r2SCAN on r2SCAN+rVV10 geometries predicts that reacted thiophene (rearranged) on Ru(0001) (clean surface) (0.99 nm⁻² coverage) (remark: other products may be lower) has a work function Φ of the adsorbate/substrate system of 4.37 eV.
r2SCAN on r2SCAN+rVV10 geometries gives intact adsorbed acetone on (2×2) phase of fcc-site O on Ir(111) at 1/4 ML coverage (0.98 nm⁻² coverage) a work function Φ of the adsorbate/substrate system of 4.20 eV.